Relaxed structures from a DFT study of the reaction Ti(NMe2)3* → Ti(NMe2)2* + NMe2* (further dissociation; following Ti(NMe2)4 → Ti(NMe2)3* + NMe2*; the grafted Ti is bonded to one Ge of the surface) on bare Ge(100), with buckled dimers (p(2×2))

They can include metastable forms and reference structures, such as a clean host or a free molecule. Learned potentials proposed many of the starting structures, and made any amorphous part.

A slab (C8Ge56H40N4Ti), relaxed in r2SCAN+rVV10 with the first 32 atoms held:
109
Lattice="11.3135 0 0 0 11.3135 0 0 0 27.5" pbc="T T F"
H 3.683 0.842 6.007
H 9.322 0.855 6
H 4.815 1.974 6.007
H 10.459 1.992 6
H 0.855 3.665 6
H 6.498 3.683 6.007
H 1.992 4.802 6
H 7.63 4.815 6.007
H 3.665 6.511 6
H 9.34 6.498 6.007
H 4.802 7.648 6
H 10.472 7.63 6.007
H 0.842 9.34 6.007
H 6.511 9.322 6
H 1.974 10.472 6.007
H 7.648 10.459 6
Ge 2.828 0 6.938
Ge 8.485 0 6.938
Ge 0 2.828 6.938
Ge 5.657 2.828 6.938
Ge 2.828 5.657 6.938
Ge 8.485 5.657 6.938
Ge 0 8.485 6.938
Ge 5.657 8.485 6.938
Ge 1.414 1.414 8.352
Ge 7.071 1.414 8.352
Ge 4.243 4.243 8.352
Ge 9.899 4.243 8.352
Ge 1.414 7.071 8.352
Ge 7.071 7.071 8.352
Ge 4.243 9.899 8.352
Ge 9.899 9.899 8.352
Ge 11.302 0.011 9.755
Ge 8.524 2.788 9.76
Ge 2.786 2.876 9.762
Ge 0.018 5.647 9.759
Ge 5.643 5.669 9.752
Ge 2.863 8.446 9.765
Ge 8.453 8.516 9.762
Ge 5.662 11.302 9.756
Ge 4.223 1.434 11.078
Ge 7.086 4.233 11.07
Ge 9.887 7.077 11.09
Ge 1.411 9.877 11.088
Ge 7.049 9.909 11.248
Ge 9.929 1.395 11.258
Ge 1.407 4.276 11.273
Ge 4.254 7.043 11.257
Ge 5.65 2.839 12.444
Ge 8.519 5.612 12.448
Ge 0.02 8.453 12.48
Ge 2.818 11.312 12.454
Ge 8.46 0.011 12.701
Ge 11.301 2.853 12.714
Ge 5.655 8.477 12.704
Ge 2.84 5.672 12.754
Ge 1.573 1.482 14.037
Ge 7.12 1.61 14.031
Ge 4.275 4.085 14.034
Ge 9.744 4.235 14.048
Ge 7.207 7.004 13.968
Ge 9.896 9.79 14.03
Ge 4.102 9.891 14.034
Ge 1.411 7.223 14.08
Ge 4.985 0.72 14.777
Ge 0.709 10.669 14.833
Ge 6.319 4.992 15.136
Ge 10.802 6.131 15.197
Ge 9.051 7.917 15.41
Ge 3.307 2.379 15.63
Ge 2.364 8.993 15.619
Ge 8.117 3.227 15.685
H 4.574 7.281 15.801
H 3.667 5.829 16.255
H 7.474 10.361 16.3
H 0.198 3.625 16.487
C 4.436 6.537 16.589
H 1.673 4.541 16.85
N 5.704 5.838 16.861
H 5.9 10.948 16.884
N 11.146 5.634 16.975
C 0.608 4.418 17.117
Ti 7.184 7.375 17.117
C 6.802 10.372 17.157
H 4.062 7.04 17.484
H 1.381 6.977 17.599
N 6.433 9.033 17.554
H 4.626 4.21 17.671
H 11.031 7.582 17.743
C 0.341 6.687 17.83
C 5.48 4.849 17.927
H 8.466 5.008 17.896
H 6.356 4.215 18.047
H 7.289 10.912 17.98
H 0.576 4.069 18.158
H 4.451 9.358 18.207
C 5.421 9.024 18.597
N 8.03 6.906 18.723
C 8.548 5.556 18.841
H 5.266 5.354 18.876
H 0.323 6.36 18.879
H 5.297 8.021 19.015
H 9.611 5.564 19.097
H 5.713 9.689 19.421
H 8.002 4.998 19.614
H 7.91 8.708 19.785
C 8.277 7.691 19.911
H 9.353 7.737 20.122
H 7.79 7.244 20.789

A slab (C8Ge56H40N4Ti), relaxed in r2SCAN+rVV10 with the first 32 atoms held:
109
Lattice="11.3135 0 0 0 11.3135 0 0 0 27.5" pbc="T T F"
H 3.683 0.842 6.007
H 9.322 0.855 6
H 4.815 1.974 6.007
H 10.459 1.992 6
H 0.855 3.665 6
H 6.498 3.683 6.007
H 1.992 4.802 6
H 7.63 4.815 6.007
H 3.665 6.511 6
H 9.34 6.498 6.007
H 4.802 7.648 6
H 10.472 7.63 6.007
H 0.842 9.34 6.007
H 6.511 9.322 6
H 1.974 10.472 6.007
H 7.648 10.459 6
Ge 2.828 0 6.938
Ge 8.485 0 6.938
Ge 0 2.828 6.938
Ge 5.657 2.828 6.938
Ge 2.828 5.657 6.938
Ge 8.485 5.657 6.938
Ge 0 8.485 6.938
Ge 5.657 8.485 6.938
Ge 1.414 1.414 8.352
Ge 7.071 1.414 8.352
Ge 4.243 4.243 8.352
Ge 9.899 4.243 8.352
Ge 1.414 7.071 8.352
Ge 7.071 7.071 8.352
Ge 4.243 9.899 8.352
Ge 9.899 9.899 8.352
Ge 0.037 5.624 9.748
Ge 0.009 0.013 9.788
Ge 5.661 0.007 9.754
Ge 8.526 2.783 9.75
Ge 2.791 2.854 9.772
Ge 5.622 5.69 9.752
Ge 2.832 8.471 9.756
Ge 8.459 8.506 9.754
Ge 7.068 4.23 11.036
Ge 4.223 1.421 11.122
Ge 9.967 7.117 11.058
Ge 4.159 7.03 11.238
Ge 1.463 9.905 11.162
Ge 7.079 9.945 11.215
Ge 9.921 1.416 11.271
Ge 1.389 4.232 11.282
Ge 8.621 5.561 12.318
Ge 5.605 2.91 12.448
Ge 11.312 8.52 12.515
Ge 2.858 0.028 12.611
Ge 5.58 8.535 12.572
Ge 8.503 11.309 12.705
Ge 0.061 2.753 12.78
Ge 2.724 5.684 12.769
Ge 7.166 6.979 13.621
Ge 6.957 1.489 13.938
Ge 9.85 4.302 14.032
Ge 4.125 4.088 14.058
Ge 1.323 7.254 14.119
Ge 10.046 9.934 14.073
Ge 1.469 1.253 14.242
Ge 4.099 9.701 14.254
Ge 4.867 0.641 14.86
Ge 6.102 5.226 15.021
Ge 7.879 3.424 15.203
Ge 10.624 6.293 15.247
Ge 8.816 8.084 15.204
Ge 3.223 2.372 15.693
Ge 0.423 10.821 15.736
Ti 6.324 8.203 15.802
Ge 2.271 8.883 15.754
H 0.569 4.051 16.472
H 3.768 6.393 16.539
H 9.165 1.089 16.743
N 5.879 6.328 16.702
H 10.164 2.552 16.793
N 8.108 2.938 16.997
N 10.862 5.803 17.036
H 6.661 1.367 17.139
H 1.625 5.303 17.144
C 9.269 2.086 17.206
C 0.623 4.845 17.222
C 4.532 6.132 17.273
H 7.908 6.072 17.306
H 4.6 9.023 17.297
N 6.71 9.297 17.262
H 6.044 2.996 17.419
H 8.72 9.832 17.454
C 6.917 2.355 17.575
H 4.393 5.087 17.573
C 6.904 6.022 17.728
H 10.123 7.595 17.843
H 0.576 7.448 17.948
C 5.41 9.494 17.885
H 5.148 10.559 17.944
C 10.941 6.886 17.999
C 7.794 9.86 18.029
H 6.758 5.015 18.124
H 0.546 4.376 18.21
H 4.398 6.77 18.151
H 9.431 1.936 18.28
H 7.582 10.901 18.3
H 6.824 6.745 18.545
H 7.055 2.214 18.654
H 5.375 9.061 18.894
H 10.848 6.48 19.014
H 7.942 9.3 18.963

A slab (C8Ge56H40N4Ti), relaxed in r2SCAN+rVV10 with the first 32 atoms held:
109
Lattice="11.3135 0 0 0 11.3135 0 0 0 27.5" pbc="T T F"
H 3.683 0.842 6.007
H 9.322 0.855 6
H 4.815 1.974 6.007
H 10.459 1.992 6
H 0.855 3.665 6
H 6.498 3.683 6.007
H 1.992 4.802 6
H 7.63 4.815 6.007
H 3.665 6.511 6
H 9.34 6.498 6.007
H 4.802 7.648 6
H 10.472 7.63 6.007
H 0.842 9.34 6.007
H 6.511 9.322 6
H 1.974 10.472 6.007
H 7.648 10.459 6
Ge 2.828 0 6.938
Ge 8.485 0 6.938
Ge 0 2.828 6.938
Ge 5.657 2.828 6.938
Ge 2.828 5.657 6.938
Ge 8.485 5.657 6.938
Ge 0 8.485 6.938
Ge 5.657 8.485 6.938
Ge 1.414 1.414 8.352
Ge 7.071 1.414 8.352
Ge 4.243 4.243 8.352
Ge 9.899 4.243 8.352
Ge 1.414 7.071 8.352
Ge 7.071 7.071 8.352
Ge 4.243 9.899 8.352
Ge 9.899 9.899 8.352
Ge 0.034 5.625 9.748
Ge 0.008 0.017 9.785
Ge 5.661 0.005 9.753
Ge 8.527 2.783 9.754
Ge 2.79 2.853 9.771
Ge 5.63 5.686 9.755
Ge 2.835 8.47 9.756
Ge 8.457 8.506 9.754
Ge 4.224 1.419 11.118
Ge 7.078 4.234 11.051
Ge 9.962 7.115 11.058
Ge 4.168 7.028 11.236
Ge 1.464 9.912 11.153
Ge 7.079 9.946 11.217
Ge 9.92 1.415 11.275
Ge 1.38 4.227 11.278
Ge 8.638 5.559 12.344
Ge 5.61 2.902 12.447
Ge 11.305 8.535 12.497
Ge 2.856 0.029 12.608
Ge 5.589 8.529 12.575
Ge 8.504 11.306 12.709
Ge 0.051 2.757 12.788
Ge 2.724 5.677 12.75
Ge 7.179 6.982 13.641
Ge 6.954 1.481 13.946
Ge 4.119 4.078 14.043
Ge 9.865 4.312 14.075
Ge 1.332 7.271 14.073
Ge 10.042 9.926 14.08
Ge 1.465 1.254 14.239
Ge 4.082 9.682 14.25
Ge 4.856 0.624 14.847
Ge 6.077 5.231 15.014
Ge 7.866 3.429 15.201
Ge 8.819 8.083 15.249
Ge 10.687 6.341 15.269
Ge 3.225 2.36 15.689
Ge 0.427 10.818 15.729
Ti 6.295 8.216 15.797
Ge 2.251 8.868 15.759
H 1.677 5.094 16.268
H 3.669 6.398 16.425
H 9.114 1.068 16.716
H 10.164 2.493 16.715
N 5.771 6.346 16.676
N 8.127 2.952 16.996
N 11.283 6.057 17.012
H 0.562 3.999 17.1
C 0.978 5.022 17.106
H 6.677 1.392 17.181
C 9.269 2.063 17.168
C 4.403 6.142 17.189
H 4.554 9.056 17.306
N 6.671 9.289 17.279
H 6.068 3.026 17.447
H 7.76 6.098 17.356
H 4.26 5.095 17.482
H 8.692 9.775 17.507
C 6.94 2.383 17.602
C 6.746 6.041 17.744
C 5.371 9.509 17.897
H 1.552 5.137 18.035
H 5.132 10.579 17.961
H 6.587 5.032 18.133
H 9.747 5.09 18.149
C 10.347 6.015 18.115
H 4.227 6.78 18.059
H 9.671 6.871 18.06
C 7.755 9.829 18.062
H 9.469 1.914 18.236
H 7.563 10.876 18.324
H 6.636 6.761 18.561
H 7.092 2.256 18.681
H 5.325 9.073 18.904
H 7.87 9.271 19.002
H 10.899 6.09 19.06

A slab (C8Ge56H40N4Ti), relaxed in r2SCAN+rVV10 with the first 32 atoms held:
109
Lattice="11.3135 0 0 0 11.3135 0 0 0 27.5" pbc="T T F"
H 3.683 0.842 6.007
H 9.322 0.855 6
H 4.815 1.974 6.007
H 10.459 1.992 6
H 0.855 3.665 6
H 6.498 3.683 6.007
H 1.992 4.802 6
H 7.63 4.815 6.007
H 3.665 6.511 6
H 9.34 6.498 6.007
H 4.802 7.648 6
H 10.472 7.63 6.007
H 0.842 9.34 6.007
H 6.511 9.322 6
H 1.974 10.472 6.007
H 7.648 10.459 6
Ge 2.828 0 6.938
Ge 8.485 0 6.938
Ge 0 2.828 6.938
Ge 5.657 2.828 6.938
Ge 2.828 5.657 6.938
Ge 8.485 5.657 6.938
Ge 0 8.485 6.938
Ge 5.657 8.485 6.938
Ge 1.414 1.414 8.352
Ge 7.071 1.414 8.352
Ge 4.243 4.243 8.352
Ge 9.899 4.243 8.352
Ge 1.414 7.071 8.352
Ge 7.071 7.071 8.352
Ge 4.243 9.899 8.352
Ge 9.899 9.899 8.352
Ge 0.036 5.624 9.749
Ge 0.008 0.017 9.784
Ge 5.662 0.004 9.754
Ge 8.526 2.783 9.753
Ge 2.788 2.855 9.769
Ge 5.63 5.687 9.755
Ge 2.834 8.47 9.756
Ge 8.458 8.502 9.754
Ge 4.222 1.422 11.113
Ge 7.082 4.236 11.05
Ge 9.965 7.112 11.061
Ge 4.166 7.028 11.237
Ge 1.463 9.912 11.151
Ge 7.08 9.94 11.216
Ge 9.918 1.414 11.273
Ge 1.385 4.229 11.282
Ge 5.6 2.913 12.439
Ge 8.639 5.559 12.352
Ge 11.302 8.539 12.496
Ge 2.859 0.029 12.602
Ge 5.59 8.523 12.577
Ge 8.504 11.299 12.707
Ge 0.058 2.749 12.785
Ge 2.727 5.681 12.76
Ge 7.176 6.975 13.646
Ge 6.945 1.482 13.918
Ge 4.12 4.083 14.055
Ge 9.864 4.29 14.077
Ge 1.338 7.287 14.075
Ge 10.039 9.92 14.085
Ge 1.468 1.248 14.233
Ge 4.091 9.703 14.236
Ge 4.858 0.641 14.859
Ge 6.092 5.22 15.028
Ge 7.859 3.4 15.201
Ge 8.825 8.066 15.244
Ge 10.723 6.28 15.263
Ge 3.209 2.374 15.691
Ge 2.286 8.872 15.749
Ge 0.44 10.808 15.724
Ti 6.327 8.205 15.819
H 3.739 6.366 16.539
H 8.856 0.863 16.584
H 10.059 2.159 16.58
N 5.855 6.32 16.707
H 0.08 3.891 16.902
N 8.097 2.826 16.974
N 11.249 5.973 17.024
H 6.529 1.381 17.131
C 9.144 1.816 17.062
C 4.505 6.121 17.275
H 7.875 6.085 17.317
H 4.578 9.046 17.31
N 6.697 9.273 17.305
H 6.057 3.048 17.469
H 11.204 8.02 17.49
C 6.877 2.334 17.581
C 11.087 4.661 17.613
H 4.374 5.079 17.587
H 8.718 9.735 17.562
C 6.873 6.012 17.737
H 10.057 4.442 17.937
C 5.391 9.495 17.91
C 11.014 7.051 17.959
H 5.156 10.565 17.976
H 9.375 1.604 18.112
H 6.735 4.999 18.124
H 4.366 6.768 18.145
C 7.775 9.799 18.105
H 9.982 7.064 18.356
H 7.589 10.848 18.366
H 0.43 4.572 18.487
H 6.784 6.726 18.561
H 7.038 2.154 18.651
H 0.383 6.96 18.812
H 5.333 9.055 18.915
H 7.87 9.238 19.046
